Simulation summary

At the GGA-PBEsol level, RbTlBa2Br6 [R3] shows a bulk modulus of 16 GPa.
At the SevenNet-0 (machine-learned potential) level, Zr2Zn3In [Pmm2] shows a bulk modulus of 95 GPa.
According to PET-OMat-S (machine-learned potential), Ta5Al [Cmmm] has a bulk modulus of 174 GPa.
At the MACE-MPA-0+D3(BJ) (machine-learned potential) level, ordered InI0.5Cl0.5Br2 [P1] shows a bulk modulus of 10 GPa.
At the GGA-PBEsol level, CoPd5GeSi2 [Amm2] shows a bulk modulus of 191 GPa.
At the PET-OMAD-S (machine-learned potential) level, In2Ga5P3As4 [R3m] shows a bulk modulus of 65 GPa.
According to MACE-MPA-0 (machine-learned potential), ScTiFe3Re [R3m] (remark: not the ground state) has a bulk modulus of 162 GPa.
At the MACE-MPA-0 (machine-learned potential) level, Ti4CuZn [P4/mmm] shows a bulk modulus of 124 GPa.
At the SevenNet-l3i5 (machine-learned potential) level, MgGe4Se5 [C2/m] shows a bulk modulus of 55 GPa.
According to GGA-PBEsol, LaZnSi [P6_3/mmc] has a bulk modulus of 84 GPa.
According to PET-OMat-S (machine-learned potential), ScRuGa5 [P4/mmm] has a bulk modulus of 91 GPa.
According to GGA-PBEsol, KCu3O2 [P2] has a bulk modulus of 50 GPa.